Computed values

L12 NiPt3 in Pm-3m
functional: PBEsol
elastic modulus C44: 121.9 GPa
max. atomic spin moment ms: 0.710 Bohr magnetons
Voigt-Reuss-Hill Poisson ratio ν_VRH: 0.336
polycrystalline longitudinal sound velocity: 4.596 km/s
isotropic aggregate VS: 2.283 km/s
Debye temperature derived from elastic moduli: 316.6 K

cubic PdPtSi2 in #225
functional: LDA (VWN)
near-Fermi-level density of states (DOS, window half-width ≈ 0.2 eV): 0.316 states/eV per atom
average band velocity magnitude at EF: 9.272 10⁵ m/s